When Li₅Al₂ (C2/c, #15) is calculated with r2SCAN, the avg. NN distance at the Li site (12 neighbors) is 2.898 angstrom.

We ran PBEsol on Cu₄LiAl (C2/m, #12) and found that its avg. NN distance at the Li site (12 neighbors) is 2.562 angstrom.